First-principles data

compound; symmetry; system; method; remark; result
W3TaSi8; C2/m; -; r²SCAN; -; shortest distance between two atoms 2.613 Å
Bi2ScS4Cl; C2/m; (010) facet, 5.9 Å slab; r²SCAN; -; ionization energy 5.8 eV
InZr5; Cmmm; (010) facet, 6.8 Å slab; HISS; -; theoretical band gap 0.0 eV
NbTaTi2C4; Pmmm; point defect B_{C} (next to 2 Ta and 4 Ti), 1 out of 16; HSE06; -; density of states within about 0.4 eV of the Fermi level 0.214 states/eV per atom
BiIrY; P31m; point defect Hf_{Y}, 1 out of 9; r²SCAN; -; "lattice constant a 7.593 Å; lattice constant c 4.017 Å; mean distance from the doped site to its 11 nearest neighbours 3.057 Å; change in volume per atom -0.699 %"
NiHf3Si3; C2/m; -; optB86b-vdW; -; density of states within about 0.4 eV of the Fermi level 0.443 states/eV per atom
Ag8In; I4/mmm; (001) surface, 8.3 Å film; r²SCAN; -; surface energy 1.0 J/m2
Ca3TaNb3N8; R-3m; P substituting for N (3-fold site), 12.5% P; HISS; -; density of states within about 0.4 eV of the Fermi level 0.176 states/eV per atom
RhIr2; Immm; (001) facet, 8.1 Å slab; HISS; -; density of states within about 0.2 eV of the Fermi level 0.858 states/eV per atom
In4CdMgO8; R3m; point defect Va_{O}^{×} (next to 3 In and 1 Mg), 28-atom supercell, elemental reference states; r²SCAN+D3(BJ)-ATM; -; formation energy 4.9 eV
Ni2MgP2; I4/mmm; point defect Cu_{Ni}, 1 out of 10; SevenNet-0 (machine-learned potential); -; substitution energy 0.8 eV
Al4Ni2PtIr; Cm; -; r²SCAN+rVV10; -; density of states within about 0.4 eV of the Fermi level 0.414 states/eV per atom
AlZnHf4N2; P-6m2; point defect Va_{Al}^{×}, 32-atom supercell, elemental reference states; PET-OMat-S (machine-learned potential); -; formation energy 2.8 eV
AlCoF6; R-3; (10-10) facet, 4.3 Å slab; HSE06; doubtful: the cells may differ in a second way, such as a distortion that only some of them made, so their differences needn't come from the stated change; ionization energy 11.2 eV
ZnZrSc4; P4/mmm; (110) facet, 6.8 Å slab; r²SCAN; -; theoretical band gap 0.0 eV
ZnMgSi2Sb2As2; C2; -; mBEEF; -; hole mass (harmonic mean over directions) 0.239 m_e